Computed values

Calculations on a H_i-F_i pair in c-In2O3 (charge 0, C1 symmetry, local vibrational mode: the 3rd highest of 6, a bend or wag of H across its bond to O) with r²SCAN yield a harmonic wavenumber of 946 cm-1 and a harmonic wavenumber (¹⁸O in place of ¹⁶O at an O 0.98 Å from the defect's H) of 944 cm-1. With r2SCAN+rVV10, we obtain for the band of the Ru-C stretch of CH bonded to two C and Ru (one mode per cell) at the reacting site after the step O-H* + RuCp2 → O-Ru(C5H5)* + CpH on α-cristobalite SiO2(101) with 4.9 single silanols per nm² (1.6 nm² cell) (remark: such values missed their lab check in r2SCAN+rVV10; the product may have lower forms; less sure, as it couples to atoms that were held) a harmonic wavenumber of 457 cm-1 and a harmonic wavenumber with D in place of H of 431 cm-1. Calculations on Si on Zr's site next to Ti on Zr's site in monoclinic ZrO2 [P21/c] (charge 0, C1 symmetry, local vibrational mode: the highest of 3, mainly a stretch of O-Si) with HSE06 at r2SCAN's lattice (remark: its lab check passed, but had no case like this; the structure may be metastable in r2SCAN) yield a harmonic wavenumber of 925 cm-1. With PBEsol at r2SCAN's lattice, we obtain for N_i in β-Si3N4 (charge 0, C1 but nearly Cs symmetry, local vibrational mode: the 2nd highest of 2, an asymmetric Si-N-Si stretch, in a phonon gap) (remark: its lab check passed, but had no case like this) a harmonic wavenumber of 815 cm-1. With r2SCAN+rVV10, we obtain for the band of the bend of SiH bonded to three Si (mixed with the bend of SiH bonded to Ge and two Si; one mode per cell) at the reacting site before the step SiH2Cl2(g) → SiHCl2* + H* (at two bonded surface atoms (bare Ge and bare Ge)) on otherwise H-terminated Si(110) (cell area 1.3 nm²) a harmonic wavenumber of 638 cm-1. Calculations on the band of the bend of OH bonded to two Hf (the highest in wavenumber of 4 such; one mode per cell) at the reacting site after the step O-H* + Hf(OMe)4 → O-Hf(OMe)3* + MeOH on hydroxylated (-111)-oriented monoclinic HfO2 surface with 2.3 × 10¹⁴ terminal and 2.3 × 10¹⁴ bridging OH per cm² (cell area 1.3 nm²) with r2SCAN+rVV10 (remark: such values missed their lab check in r2SCAN+rVV10; the product may have lower forms) yield a harmonic wavenumber of 1026 cm-1 and a harmonic wavenumber with D in place of H of 750 cm-1. Calculations on a La_Al-C_O pair in α-Al2O3 [R-3c] (charge 0, C1 symmetry, local vibrational mode: the highest of 2) with RPBE at r2SCAN's lattice (remark: its lab check passed, but had no case like this) yield a harmonic wavenumber of 988 cm-1. With ωB97X-D3(BJ), we obtain for gaseous BFCl (name: chlorofluoroboron) a harmonic wavenumber (mode 1 of 3 in ascending order) of 384 cm-1, a harmonic wavenumber (mode 2 of 3 in ascending order) of 811 cm-1 and a harmonic wavenumber (mode 3 of 3 in ascending order) of 1337 cm-1. With r²SCAN, we obtain for O_i in B4 ZnO (charge 0, C1 but nearly Cs symmetry, local vibrational mode: the highest of 4, mainly a stretch of O-O) (remark: its lab check passed, but had no case like this) a harmonic wavenumber of 934 cm-1, a harmonic wavenumber (¹⁸O in place of ¹⁶O at the defect's O) of 908 cm-1 and a harmonic wavenumber (¹⁸O in place of ¹⁶O at an O 1.47 Å from the defect's O) of 908 cm-1. Calculations on the band of the antisymmetric C-H stretch of CH3 bonded to Al and Si (one mode per cell) at the reacting site after the step SiMe3(NMe2) → SiMe3* + NMe2* on bare AlN(10-10) (0.9 nm² cell) with PBEsol (remark: the product may have lower forms) yield a harmonic wavenumber of 2926 cm-1. With RPBE at r2SCAN's lattice, we obtain for a C_Si-B_Si pair in 4H-SiC [P6_3mc] (4H polytype, charge +1, C1 symmetry, local vibrational mode: the 3rd highest of 5 found about its light atoms, mostly of atoms other than the defect's C and B, in a phonon gap) (remark: its lab check passed, but had no case like this; the structure may be metastable in r2SCAN; the structure changed as it relaxed; further local modes may be missing) a harmonic wavenumber of 675 cm-1. Calculations on the band of the symmetric Si-C stretch of CH3 bonded to Ru and Si (mixed with the skeletal bend at Ru bonded to C, 9 Ru and Si; one mode per cell) at the reacting site before the step Cl* + SiMe3* → SiMe3Cl (earlier: SiMe3Cl dissociates at its bond to Cl) on bare Ru(0001) (1.0 nm² cell) with PBEsol (remark: such values missed their lab check in r2SCAN+rVV10) yield a harmonic wavenumber of 565 cm-1. With PBEsol, we obtain for the band of the rock of PH2 bonded to P (one mode per cell) at the reacting site after the step PH3(g) + H* → PH2* + H2(g) (at a surface P atom; with one H on each dimer) on H-covered In0.5Ga0.5P(001)-2×2 (cell area 1.3 nm²) (remark: the product may have lower forms) a harmonic wavenumber of 708 cm-1. With r2SCAN+rVV10, we obtain for the band of the Ge-Cl stretch of Cl bonded to Ge (mixed with the motion of the slab's own bonds; 9 modes per cell) on Cl-terminated Ge(111) (one Cl per surface Ge atom) (cell area 1.2 nm²) a harmonic wavenumber (intensity-weighted mean) of 434 cm-1.